Computed values

DFT (r2SCAN) run on Cu7 Ga3 Y2 (space group No. 10) finished: electrons per atom (filled shells, Y 4d) = 2.2, band centre from the Fermi level (filled shells, Y 4d) = -2.46 eV, electrons per atom (filled shells, Cu 3d) = 9.7, band centre from the Fermi level (filled shells, Cu 3d) = -3.30 eV, electrons per atom (filled shells, Ga 4s) = 1.2, band centre from the Fermi level (filled shells, Ga 4s) = -7.07 eV
r²SCAN+U run on Mn3 O6 V1 (space group No. 36) finished: electrons per atom (filled shells, Mn 3d) = 5.1, band centre from the valence band top (filled shells, Mn 3d) = -2.88 eV, electrons per atom (filled shells, V 3d) = 3.0, band centre from the valence band top (filled shells, V 3d) = -4.66 eV, electrons per atom (filled shells, O 2p) = 5.0, band centre from the valence band top (filled shells, O 2p) = -3.78 eV